Calculated properties

crystal; case; theory; remark; result
non-crystalline ZrSiO4; reaction Zr-O + H2O → Zr-OH + H-O of one molecule with one Zr-O bond, at the transition state for one representative 2.12 Å Zr–O bond, attacked Zr coordinated by 7 O, leaving O by 3 Zr at 109° and 132° to that bond; r2SCAN+rVV10; "a learned potential made the glass; other bonds change too; the attacked bond doesn't fully break"; "r(Zr_attacked–O_leaving) 2.24 Å; d(Zr–O) between the attacked atom and the O from the molecule 2.20 Å; O(molecule)–H(transferred) distance 1.71 Å; distance between the leaving O and the transferred H 0.99 Å"
non-crystalline Zr2Al2O7; reaction Zr-O + H2O → Zr-OH + H-O of one molecule with one Zr-O bond, at the transition state for one representative 2.06 Å Zr–O bond, attacked Zr coordinated by 8 O, leaving O by 3 Zr at 111° and 121° to that bond; r2SCAN+rVV10; "a learned potential made the glass; other bonds change too; the highest of 2 saddles; the attacked bond doesn't fully break; a higher saddle may lie on the way"; "r(Zr_attacked–O_leaving) 2.12 Å; d(Zr–O) between the attacked atom and the O from the molecule 2.28 Å; O(molecule)–H(transferred) distance 1.99 Å; distance between the leaving O and the transferred H 0.97 Å"
non-crystalline ZrO2; reaction Zr-O + H2 → Zr-H + H-O of one molecule with one Zr-O bond, product, from one representative scissile bond (2.12 Å) with the attacked Zr centre bound to 7 O and the leaving-group O bound to 3 Zr at 107° and 108° to the scissile bond; r2SCAN+rVV10; "a learned potential made the glass; other bonds change too; the attacked bond doesn't fully break"; "r(Zr_attacked–O_leaving) 2.37 Å; r(Zr_attacked–H_mol) for the molecule's attacking atom 1.98 Å; distance d(H–H) between the molecule's attacking atom and the atom being transferred 3.11 Å; distance between the leaving O and the transferred H 0.98 Å"